Q: What does the learned potential PET-OMATPES, at its own relaxed structure and not DFT's give for V3W2Os3 (space group Pmm2)?
A: The volume by a learned potential is 14.43 Å³ per atom, the formation energy by a learned potential is -0.202 eV per atom and the energy above rivals by a learned potential is 48 meV per atom.

Task: estimate the DFT-r2SCAN result for Hf₂TeO₆ (space group No. 4).
Answer: volume 13.2 Å³/atom

Q: What does DFT-r2SCAN give for Rb₄AgAu₃ (space group No. 229)?
A: The density is 6.15 g/cm³, the cohesive energy is 2.20 eV/atom and the states at Fermi level is 0.01 per eV per atom.

Task: estimate the DFT-HSE06 result for MgIn₂S₄ (magnesium indium sulfide) (space group No. 156).
Answer: computed band gap 0.52 eV

Q: What does r2SCAN+rVV10 give for Tl2ZnBr4 (space group Ibam)?
A: The volume is 30.9 Å³/atom.

Task: estimate the r2SCANh result for CoOF (space group Pmn21).
Answer: largest atomic moment 2.82 μB and magnetisation 0.00 T

Q: What does DFT-r2SCAN give for HfTiS₂ (space group No. 187)?
A: The net magnetic moment is 0.00 μB/atom.

Q: What does DFT-HSE06 give for Lu₃CN (space group No. 12)?
A: The volume is 17.6 Å³/atom.